First-principles data

DFT (PBE) run on trigonal Ga₃Al₃As₂PSb₃ (#157), (101̄0)-oriented surface, 6.3-Å-thick slab finished: surface energy = 0.49 J/m2
vdW-DF-cx run on rhombohedral Ag (silver) (#166), (0001)-oriented surface, 4.7-Å-thick slab finished: theoretical band gap = 0.00 eV [expt.: bulk Ag (Fm-3m): band gap 0 eV (a metal, no gap)]